- dehydroxylated pyrophyllite (Al2Si4O11) [P-1], interstitial H, in the growth that favours it most: r²SCAN+rVV10 with HSE06 band edges formation energy with Fermi level in mid gap 1.15 eV
- Y$_{5}$Ge$_{3}$O(0001) [P6$_{3}$/mcm, No. 193], top layer half a plane of Y$_{2}$O, then Y$_{3}$Ge$_{3}$: DFT (r2SCAN) tensile surface stress averaged over directions 0.3 N/m
- BaTeF$_{6}$(010) [Fdd2, No. 43], top layer F, then F: DFT (r2SCAN) surface energy 0.28 J/m2
- MoSe$_{2}$ (molybdenum selenide) [R3m, No. 160]: hybrid DFT (HSE06) computed layer band gap 1.89 eV
- AgSiTeO6 [C2/c], (001) surface, ending in half a plane of Ag over 3 O, from the bulk band edges: DFT (r2SCAN) ionization energy 6.82 eV
- Y4N2S3 [Pnnm], P on S's site, site 4g at 0.3 0.8 0: r²SCAN with HSE06 band edges transition level above valence band (+3/-1) 1.00 eV, transition level below conduction band (+3/-1) 1.13 eV
- Dy$_{3}$InS$_{6}$ (dysprosium indium sulfide) [Pnnm, No. 58], (010) surface plane, top layer Dy, then S and S: DFT (r2SCAN) surface energy 0.94 J/m2
- SnMg$_{2}$SiP$_{4}$ [I$\bar{4}$, No. 82], neutral Si vacancy defect (v$_\text{Si}$), Si-rich: DFT (r2SCAN) (remark: ends as P on Si's site beside a vacancy of P) change of net moment 0.0 μB
- SbAsSe$_{3}$ [Pnma, No. 62], Te-for-Sb substitution (Te$_\text{Sb}$): hybrid DFT (HSE06) transition level above valence band (+1/-1) 0.70 eV, transition level below conduction band (+1/-1) 0.23 eV
- Ti$_{2}$Sr$_{2}$Sb$_{2}$OF$_{2}$ [I4/mmm, No. 139], neutral F vacancy defect (v$_\text{F}$), F-rich: DFT (r2SCAN) unrelaxed formation energy 6.61 eV, change of net moment 0.2 μB
- ScVO$_{4}$ (scandium vanadium oxide) [Cmcm, No. 63], H interstitial (H$_\text{i}$): r²SCAN with HSE06 band edges transition level above valence band (+1/0) 3.45 eV, transition level below conduction band (+1/0) 1.17 eV
- Rb$_{2}$S$_{2}$ (rubidium sulfide) [P$\bar{6}$2m, No. 189], P-for-S substitution (P$_\text{S}$), site 4h at 1/3 2/3 0.18: r²SCAN+rVV10 with HSE06 band edges unpaired electrons (charge 0) 1, unpaired electrons (charge -1) 0.00
- ZrP$_{2}$O$_{7}$ [Pnnm, No. 58], Al-for-Zr substitution (Al$_\text{Zr}$): r²SCAN with HSE06 band edges (remark: further charges may be stable; The perfect crystal gains by a distortion that a defect or a carrier set off in another calculation, so it is probably unstable at 0 K, and these numbers are for the undistorted form) unpaired electrons (charge 0) 1, unpaired electrons (charge -1) 0.00
- CuMg$_{2}$InS$_{4}$ (copper magnesium indium sulfide) [I$\bar{4}$2m, No. 121], (110) surface plane, top layer S, then 2 Mg, from the bulk band edges: DFT (r2SCAN) electron affinity 3.84 eV
- beta-MgMoO4 [C2/m], (001) surface, ending in 2 O over Mg (out of MgO) and 2 O, from the bulk band edges: hybrid DFT (HSE06) electron affinity 3.50 eV
- h-BN [P63/mmc], C on B's site next to N on B's site: PBE0 binding energy (positive if they attract) (C_B(+1) + N_B(+1) → C_B–N_B(+2)) -1.58 eV, binding energy (positive if they attract) (C_B(+1) + N_B(0) → C_B–N_B(+1)) -0.21 eV, binding energy (positive if they attract) (C_B(0) + N_B(0) → C_B–N_B(0)) 0.61 eV
- Ta$_{3}$B$_{2}$ (tantalum boride) [P4/mbm, No. 127], (110) surface plane, top layer half a plane of Ta, then 2 Ta and, on the other side, top layer half a plane of Ta, then B: DFT (r2SCAN) mean surface energy 3.76 J/m², mean tensile surface stress averaged over directions 4.0 N/m
- Mg(BF4)F [C2/c], (100) surface, ending in F over MgBF3, from the bulk band edges: DFT (r2SCAN) electron affinity 1.35 eV
- CaBa$_{2}$C$_{6}$O$_{6}$N$_{6}$ [R$\bar{3}$, No. 148], N vacancy defect (v$_\text{N}$): DD-RSH-CAM (remark: further charges may be stable) transition level above valence band (+1/0) 4.28 eV, transition level below conduction band (+1/0) 3.53 eV, transition level above valence band (0/-1) 5.46 eV, transition level below conduction band (0/-1) 2.35 eV
- La3Ir0.25Sb0.75O7 [Cmcm], random alloy: DFT (r2SCAN) mean sizes of spin moments in atomic spheres (Ir) 0.80 μB
- Ga$_{7}$AlAs$_{8}$ (gallium aluminum arsenide) [F$\bar{4}$3m, No. 216], Si-for-Al substitution (Si$_\text{Al}$): r²SCAN with HSE06 band edges (remark: further charges may be stable) transition level above valence band (+1/0) 1.46 eV, transition level below conduction band (+1/0) 0.01 eV
- cubic BAs, antisite As on the B sublattice (As$_\text{B}$): r²SCAN with HSE06 band edges (remark: further charges may be stable) emission width at 300 K (electron capture at charge +2) 0.19 eV
- La7GdO12 [I212121], (011) surface, ending in LaO2 over O, 2 La, O, LaO2 and Gd and, on the other side, ending in La4O6 over LaO2: DFT (r2SCAN) mean surface energy 0.93 J/m², filled surface states above valence top 0.27 eV, empty surface states below conduction bottom 0.48 eV, mean tensile surface stress averaged over directions 0.3 N/m
- ZrNb$_{3}$O$_{6}$ (zirconium niobium oxide) [R$\bar{3}$, No. 148], neutral Nb vacancy defect (v$_\text{Nb}$), Nb-rich: DFT (r2SCAN) defect formation energy 4.25 eV